DFT results

According to PBEsol, tetragonal ordered Mg0.5Zn0.5O (No. 122) has a lattice constant a of 4.542 Å, a lattice constant c of 9.192 Å, a density of 4.262 g/cm³, a mean distance to the nearest neighbour of 1.971 Å, a shortest distance from O to its first shell of neighbours of 1.968 Å and a longest distance from O to its first shell of neighbours of 1.981 Å.

At the MACE-MPA-0 (machine-learned potential) level, tetragonal MnRh2Al4 (No. 123) shows a bulk modulus of 143 GPa.